* thermal ALD of Rh on Rh(111) from Rh(MeCp)(chd), then H2, doses: 10 Pa for 2 s then 100 Pa for 10 s, with 5 s purges, chd: 1,3-cyclohexadiene: a mean-field microkinetic model on optB88-vdW//rev-vdW-DF2 (worse than guessing on published processes) (remark: this model missed its lab check; the model has no sink for the precursor's carbon, so any that stays limits growth; self-limited growth) net Rh growth per cycle (400 °C) 1.9 atoms/nm²
* (Al, W)-codoped t-Hf$_{0.5}$Zr$_{0.5}$O$_2$ (P42/nmc) with dopants on 6.25% and 3.12% of cation sites, respectively, stress-free, one quasi-random Zr15Hf14Al2WO64 cell: PBEsol (remark: not checked against measurements; the tetragonal cell is distorted, and is tetragonal only on average; the cell is held, and may deform if free) mean optical permittivity 5.28
* 4H-SiC (P63mc), Ru on C's site, on the 2a site with 4 Si neighbours at a mean 1.89 Å: r2SCAN distance from the Ru atom to its nearest neighbour, C (charge +3) 2.25 Å, displacement of the Ru atom from the lattice site (charge +3) 0.89 Å, distance from the Ru atom to its nearest neighbour, Si (charge +2) 2.20 Å, displacement of the Ru atom from the lattice site (charge +2) 0.89 Å, distance from the Ru atom to its nearest neighbour, Si (charge +1) 2.21 Å, displacement of the Ru atom from the lattice site (charge +1) 0.59 Å
* HCl oxidative addition at Ir(Me-amd)(CO) forming IrH(Me-amd)Cl(CO) in the gas phase, Me-amd: N,N'-dimethylacetamidinate: collision theory for hard spheres 5 Å across (remark: not checked against measurements; no saddle was found, and the real rate may be far lower; may be far slower at low pressure) log10 of an upper bound on the rate constant in cm³ molecule⁻¹ s⁻¹ (100 °C, high-pressure limit) -9.4, log10 of an upper bound on the rate constant in cm³ molecule⁻¹ s⁻¹ (200 °C, high-pressure limit) -9.4, log10 of an upper bound on the rate constant in cm³ molecule⁻¹ s⁻¹ (300 °C, high-pressure limit) -9.3, log10 of an upper bound on the rate constant in cm³ molecule⁻¹ s⁻¹ (400 °C, high-pressure limit) -9.3
* gas-phase reaction InH3 + NH3 → InH2(NH2) + H2: CCSD(T)//PBE0-D3(BJ) (remark: not checked against measurements) reaction enthalpy at 298 K -13.3 kJ/mol
* In-Ga-Zn oxide (amorphous, 1:3:2 metal atomic ratio), Ga atom (bonded to 4 O; 3.45 Å from the defect) at interstitial H (charge -1; as a hydroxyl; nearest metals Zn at 2.4 Å, Zn at 2.5 Å, Ga at 2.5 Å, Zn at 2.8 Å and In at 3.1 Å): r2SCAN (remark: not checked against measurements; a learned potential made the glass; metals trap two of the electrons, and in HSE06 such forms are almost never as stable as charge +1; includes a lasting rearrangement of the glass; without the cell's charged background, about 0.2 eV higher per unit of positive charge; with the core hole its sign may differ) initial-state Ga 1s binding-energy shift (relative to its element's mean in the defect-free film) -0.15 eV, initial-state Ga 1s binding-energy shift (relative to the same atom without the defect) -0.09 eV
* HfSiO$_4$ (I4$_1$/amd, No. 141), V$_\text{Hf}$–F$_\text{O}$ center, in its lowest form at each charge: HSE06 (remark: not checked against measurements) lowest principal value of the elastic dipole (positive if it expands the crystal) (charge -3, Fermi level at the valence band top) 11.3 eV, middle principal value of the elastic dipole (positive if it expands the crystal) (charge -3, Fermi level at the valence band top) 13.6 eV, highest principal value of the elastic dipole (positive if it expands the crystal) (charge -3, Fermi level at the valence band top) 22.8 eV
* pair of neutral H and B atoms in vacuum, lowest electronic state found, the interaction energy over the bare nuclei's repulsion: scalar-relativistic r²SCAN (remark: not checked against measurements) screening function (0.6 Å apart) 0.0937, screening function (0.7 Å apart) 0.0448, screening function (0.8 Å apart) 0.00843, screening function (0.9 Å apart) -0.0179, screening function (1 Å apart) -0.0365
* COOH* → CO* + OH* reaction on silicon-terminated PtSi(011) (axes b < a < c): optB88-vdW//rev-vdW-DF2 (remark: not checked against measurements) reaction energy (each species adsorbed separately) -0.79 eV
* free-standing (111) slab of polar orthorhombic (Pca21) HfO$_2$ with 2 cation layers, polar axis c, with 4 H2O taken up on each face per 45 Å² cell: one-shot HSE06 on r²SCAN+rVV10 orbitals and geometries (remark: not checked against measurements; some molecules are loosely bound and turn easily; sensitive to the arrangement of H; the k-mesh can miss a band edge) ionisation energy (polarization's positive face) 6.44 eV, ionisation energy (polarization's negative face) 6.83 eV, electron affinity (polarization's positive face) 0.93 eV, electron affinity (polarization's negative face) 1.31 eV, theoretical band gap (counting any surface states) 5.51 eV
* (Li, Ti)-codoped w-GaN with Li on 4.17% and Ti on 8.33% of cation sites, stress-free, one quasi-random Ga42Ti4Li2N48 cell: PBEsol (remark: not checked against measurements) longitudinal sound speed along c at open circuit 7.69 km/s
* gaseous Ti(OiPr)3, name: triisopropoxotitanium: B2GP-PLYP-D3(BJ)//ωB97X-D3(BJ) (remark: not checked against measurements) vertical ionization energy 6.36 eV, adiabatic ionization energy 6.08 eV, adiabatic electron affinity 0.01 eV, anion vertical detachment energy 0.16 eV
* SiH$_2$I* → SiH$_2$* + I* on Co/Si-terminated CoSi(100): harmonic transition-state theory on rev-vdW-DF2 (remark: this method missed its lab check on barriers; the saddle has no imaginary mode on a rigid slab) log10 of the forward rate constant in s⁻¹ (200 °C) 11.0, log10 of the forward rate constant in s⁻¹ (300 °C) 11.2, log10 of the forward rate constant in s⁻¹ (400 °C) 11.4, log10 of the backward rate constant in s⁻¹ (300 °C, per site at unit coverages) 12.8
* amorphous InGaZnO4 of low density (4.75 g/cm³), Zn atom (neighbours O at 1.90, 1.94, 1.95 and 2.25 Å; nearest metal Ga at 3.06 Å; 2.4 Å from the defect) at interstitial H (charge +1; as a hydroxyl; nearest metals Zn at 2.4 Å, Zn at 2.4 Å, Ga at 2.7 Å, In at 2.9 Å and Zn at 3.4 Å): HSE06 ΔSCF on r²SCAN geometries (remark: not checked against measurements; a learned potential made the glass; without the cell's charged background, about 0.2 eV higher per unit of positive charge) core-level Zn 2p binding-energy shift (relative to its element's mean in the defect-free film) 0.22 eV
* inward diffusion of O at the Ru/Si-terminated CsCl-type RuSi(110) surface, 1.4 O atoms/nm², from its most stable site up to 2.15 Å deep to that 2.15 to 4.3 Å deep: r²SCAN+rVV10 + harmonic transition-state theory on rescaled rev-vdW-DF2 geometries and vibrations (remark: not checked against measurements) log10 of the rate constant in s⁻¹ (200 °C) 3.6, log10 of the rate constant in s⁻¹ (300 °C) 5.3, log10 of the rate constant in s⁻¹ (400 °C) 6.4
* the aqueous cleavage of the Ge-H bond of GeH2(SiH3)-H (a cluster model of SiGe) by OH⁻, 3 further explicit waters, etchant at 1 mol/L, direct path with no adduct: ωB97M-V/C-PCM//B3LYP-D4 (remark: this method missed its lab check; ωB97M-V's barriers for Ge and SiGe are far above those from measured etch rates) Gibbs energy barrier at 25 °C (largest rise from the reactants or any minimum reached first) 121.9 kJ/mol, log10 of the Eyring rate per bond in s⁻¹ (25 °C, 1 mol/L of etchant) -8.6